1. gaseous LuF2, name: lutetium difluoride: ωB97X-D3(BJ) Lu-F distance (center to ligand) 1.947 Å, F-Lu-F angle 118 degrees